Computed values

When orthorhombic GaCu$_{2}$LaSr$_{2}$O$_{7}$ (space group Ima2) (T = 600 K) is calculated with r²SCAN, the κ$_{L}$ along a is 1.4 W/mK, the b-axis lattice thermal conductivity is 1.7 W/mK and the phonon thermal conductivity parallel to c is 2.1 W/mK. We ran r2SCAN+rVV10 on rhombohedral VSb$_{3}$Se$_{8}$ (space group R$\bar{3}$m) (T = 300 K) (remark: metallic, and in good metals electrons carry most of the heat; the lattice part leaves out scattering by electrons, so may be too high) and found that its lattice thermal conductivity κ$_{L}$ is 6.2 W/mK, its isotopically pure lattice thermal conductivity is 6.3 W/mK, its κ$_{L}$ at 100 nm grain size is 3.6 W/mK, its thermal diffusivity due to phonons is 4.0 mm²/s, its constant-volume heat capacity is 1.54 MJ/(m³ K) and its C$_{v}$-weighted anharmonic phonon linewidth as % of frequency is 1.3. We ran r²SCAN on tetragonal MgGa$_{2}$O$_{4}$ (magnesium gallate) (space group P4$_{1}$22) (T = 600 K) and found that its κ$_{L}$ along a is 12 W/mK, its b-axis lattice thermal conductivity is 12 W/mK and its phonon thermal conductivity parallel to c is 13 W/mK. We ran r²SCAN on monoclinic MnMg$_{3}$S$_{4}$ (space group P2/c) (T = 300 K) and found that its κ$_{L}$ along a is 5.5 W/mK, its b-axis lattice thermal conductivity is 5.4 W/mK and its phonon thermal conductivity parallel to c is 5.6 W/mK. When orthorhombic Co$_{3}$V$_{2}$O$_{8}$ (cobalt orthovanadate) (space group Cmc2$_{1}$) (T = 300 K) is calculated with r2SCAN+U, the lattice thermal conductivity κ$_{L}$ is 6.8 W/mK, the isotopically pure lattice thermal conductivity is 6.8 W/mK, the κ$_{L}$ at 100 nm grain size is 4.3 W/mK, the thermal diffusivity due to phonons is 2.4 mm²/s, the constant-volume heat capacity is 2.82 MJ/(m³ K) and the C$_{v}$-weighted anharmonic phonon linewidth as % of frequency is 2.1. When monoclinic YAsP$_{4}$ (space group P2$_{1}$/m) (T = 600 K) is calculated with r²SCAN, the κ$_{L}$ along a is 3.2 W/mK, the b-axis lattice thermal conductivity is 4.3 W/mK and the phonon thermal conductivity parallel to c is 4.3 W/mK. We ran r2SCAN+U on orthorhombic NiSO$_{4}$ (nickel sulphate) (space group Cmcm) (T = 600 K) and found that its lattice thermal conductivity κ$_{L}$ is 5.2 W/mK, its isotopically pure lattice thermal conductivity is 5.3 W/mK, its κ$_{L}$ at 100 nm grain size is 4.3 W/mK, its thermal diffusivity due to phonons is 1.6 mm²/s, its constant-volume heat capacity is 3.31 MJ/(m³ K) and its C$_{v}$-weighted anharmonic phonon linewidth as % of frequency is 2.6. We ran r²SCAN on hexagonal Al$_{2}$CuAgO$_{4}$ (space group P$\bar{6}$m2) (T = 600 K) and found that its lattice thermal conductivity κ$_{L}$ is 17 W/mK, its isotopically pure lattice thermal conductivity is 17 W/mK, its κ$_{L}$ at 100 nm grain size is 13 W/mK, its thermal diffusivity due to phonons is 4.8 mm²/s, its constant-volume heat capacity is 3.61 MJ/(m³ K) and its C$_{v}$-weighted anharmonic phonon linewidth as % of frequency is 2.8. When monoclinic Ti$_{3}$O$_{3}$N$_{2}$ (space group Cm) (T = 600 K) is calculated with r²SCAN, the lattice thermal conductivity κ$_{L}$ is 4.9 W/mK, the isotopically pure lattice thermal conductivity is 4.9 W/mK, the κ$_{L}$ at 100 nm grain size is 3.8 W/mK, the thermal diffusivity due to phonons is 1.5 mm²/s, the constant-volume heat capacity is 3.31 MJ/(m³ K) and the C$_{v}$-weighted anharmonic phonon linewidth as % of frequency is 6.4. We ran r2SCAN+rVV10 on CsSb2S4 (space group P-1) (at 300 K) and found that its lattice thermal conductivity κ$_{L}$ is 0.98 W/mK, its isotopically pure lattice thermal conductivity is 0.98 W/mK, its κ$_{L}$ at 100 nm grain size is 0.78 W/mK, its thermal diffusivity due to phonons is 0.71 mm²/s, its constant-volume heat capacity is 1.37 MJ/(m³ K) and its C$_{v}$-weighted anharmonic phonon linewidth as % of frequency is 4.3. When tetragonal Mn$_{4}$CsCl$_{9}$ (space group I4$_{1}$/a) (T = 300 K) is calculated with r2SCAN+U+rVV10, the κ$_{L}$ along a is 0.74 W/mK, the b-axis lattice thermal conductivity is 0.74 W/mK and the phonon thermal conductivity parallel to c is 0.75 W/mK. We ran r2SCAN+U+rVV10 on hexagonal Mo$_{2}$Cs$_{3}$Br$_{9}$ (space group P6$_{3}$/mmc) (T = 300 K) and found that its κ$_{L}$ along a is 0.41 W/mK, its b-axis lattice thermal conductivity is 0.41 W/mK and its phonon thermal conductivity parallel to c is 0.43 W/mK. We ran r2SCAN+U on beta-cobalt sulphate (T = 600 K) and found that its lattice thermal conductivity κ$_{L}$ is 1.7 W/mK, its isotopically pure lattice thermal conductivity is 1.7 W/mK, its κ$_{L}$ at 100 nm grain size is 1.6 W/mK, its thermal diffusivity due to phonons is 0.55 mm²/s, its constant-volume heat capacity is 3.11 MJ/(m³ K) and its C$_{v}$-weighted anharmonic phonon linewidth as % of frequency is 6.0. When ZnAs2O4 (space group P42/mbc) (at 600 K) is calculated with r²SCAN, the lattice thermal conductivity κ$_{L}$ is 1.7 W/mK, the isotopically pure lattice thermal conductivity is 1.7 W/mK, the κ$_{L}$ at 100 nm grain size is 1.5 W/mK, the thermal diffusivity due to phonons is 0.62 mm²/s, the constant-volume heat capacity is 2.71 MJ/(m³ K) and the C$_{v}$-weighted anharmonic phonon linewidth as % of frequency is 7.5. When hexagonal SnCuDy$_{3}$Se$_{7}$ (space group P6$_{3}$) (T = 300 K) is calculated with r²SCAN, the κ$_{L}$ along a is 0.58 W/mK, the b-axis lattice thermal conductivity is 0.58 W/mK and the phonon thermal conductivity parallel to c is 0.72 W/mK. We ran r2SCAN+rVV10 on hexagonal BaLiSb (space group P6$_{3}$/mmc) (T = 300 K) and found that its κ$_{L}$ along a is 3.9 W/mK, its b-axis lattice thermal conductivity is 3.9 W/mK and its phonon thermal conductivity parallel to c is 3.5 W/mK. We ran r²SCAN on TbMoB4 (space group Pbam) (at 300 K) and found that its κ$_{L}$ along a is 31 W/mK, its b-axis lattice thermal conductivity is 30 W/mK and its phonon thermal conductivity parallel to c is 40 W/mK. We ran r2SCAN+rVV10 on monoclinic In$_{4}$Bi$_{2}$S$_{9}$ (space group P2$_{1}$/m) (T = 300 K) and found that its κ$_{L}$ along a is 0.49 W/mK, its b-axis lattice thermal conductivity is 1.4 W/mK and its phonon thermal conductivity parallel to c is 0.52 W/mK. When BiIn2GaS6 (space group P21/m) (at 300 K) is calculated with r2SCAN+rVV10, the lattice thermal conductivity κ$_{L}$ is 2.1 W/mK, the isotopically pure lattice thermal conductivity is 2.1 W/mK, the κ$_{L}$ at 100 nm grain size is 1.5 W/mK, the thermal diffusivity due to phonons is 1.3 mm²/s, the constant-volume heat capacity is 1.63 MJ/(m³ K) and the C$_{v}$-weighted anharmonic phonon linewidth as % of frequency is 2.6. When orthorhombic Mn$_{2}$Sr$_{2}$O$_{4}$Se (space group Pnma) (T = 600 K) is calculated with r²SCAN, the lattice thermal conductivity κ$_{L}$ is 1.7 W/mK, the isotopically pure lattice thermal conductivity is 1.8 W/mK, the κ$_{L}$ at 100 nm grain size is 1.5 W/mK, the thermal diffusivity due to phonons is 0.76 mm²/s, the constant-volume heat capacity is 2.30 MJ/(m³ K) and the C$_{v}$-weighted anharmonic phonon linewidth as % of frequency is 3.7. When LiZrNiGa (space group F-43m) (at 300 K) is calculated with r²SCAN, the lattice thermal conductivity κ$_{L}$ is 21 W/mK, the isotopically pure lattice thermal conductivity is 26 W/mK, the κ$_{L}$ at 100 nm grain size is 14 W/mK, the thermal diffusivity due to phonons is 8.1 mm²/s, the constant-volume heat capacity is 2.61 MJ/(m³ K) and the C$_{v}$-weighted anharmonic phonon linewidth as % of frequency is 0.25. When cubic AlAuTi (space group F$\bar{4}$3m) (T = 600 K) is calculated with r²SCAN, the lattice thermal conductivity κ$_{L}$ is 11 W/mK, the isotopically pure lattice thermal conductivity is 12 W/mK, the κ$_{L}$ at 100 nm grain size is 6.6 W/mK, the thermal diffusivity due to phonons is 5.3 mm²/s, the constant-volume heat capacity is 2.17 MJ/(m³ K) and the C$_{v}$-weighted anharmonic phonon linewidth as % of frequency is 1.2. We ran r²SCAN on triclinic AgCa$_{2}$F$_{6}$ (space group P$\bar{1}$) (T = 300 K) and found that its lattice thermal conductivity κ$_{L}$ is 2.9 W/mK, its isotopically pure lattice thermal conductivity is 2.9 W/mK, its κ$_{L}$ at 100 nm grain size is 2.4 W/mK, its thermal diffusivity due to phonons is 1.1 mm²/s, its constant-volume heat capacity is 2.69 MJ/(m³ K) and its C$_{v}$-weighted anharmonic phonon linewidth as % of frequency is 4.8. We ran r²SCAN on monoclinic Al$_{4}$MnZnSe$_{8}$ (space group C2) (T = 300 K) and found that its lattice thermal conductivity κ$_{L}$ is 6.9 W/mK, its isotopically pure lattice thermal conductivity is 7.0 W/mK, its κ$_{L}$ at 100 nm grain size is 3.4 W/mK, its thermal diffusivity due to phonons is 4.5 mm²/s, its constant-volume heat capacity is 1.53 MJ/(m³ K) and its C$_{v}$-weighted anharmonic phonon linewidth as % of frequency is 0.79.